Calculated properties

crystal, system, theory, log10 of the forward rate coefficient in s⁻¹ at 200 °C, log10 of the forward rate coefficient in s⁻¹ at 300 °C, log10 of the forward rate coefficient in s⁻¹ at 400 °C, "log10 of the reverse rate coefficient in s⁻¹ per surface site at 300 °C, for unit coverages of the reacting species"
reaction cyclo[C(CH2CH3)CH2CHCHCHCH]* → PhEt* + H* on Ru(0001), PhEt: ethylbenzene, harmonic transition-state theory on RPBE//rev-vdW-DF2, 10.5, 11.1, 11.5, 3.1